Calculations on a freestanding Hf<sub>0.5</sub>Zr<sub>0.5</sub>O<sub>2</sub> membrane with (112) faces and 8 cation layers, derived from the tetragonal P42/nmc polymorph (hkl relative to a 3.6 Å × 3.6 Å × 5.2 Å cell, alternating Hf and Zr cation planes, each surface covered with 1 HF per 37 Å² cell) with r2SCAN on r2SCAN+rVV10 geometries (remark: not checked against measurements) yield a polymorph energy of the bulk from which the slab was cut, measured from the monoclinic (P21/c) bulk of 114.1 meV per cation.
With one-shot HSE06 on r2SCAN+rVV10 orbitals and geometries, we obtain for a freestanding HfO<sub>2</sub> membrane with (001) faces and 8 cation layers, derived from the tetragonal P42/nmc polymorph (top and bottom surfaces each with 2 H<sub>2</sub>O added per 25 Å², Miller indices of the 3.6 × 3.6 × 5.2 Å cell) (remark: not checked against measurements) a polymorph energy of the bulk from which the slab was cut, measured from the monoclinic (P21/c) bulk of 155.5 meV per cation.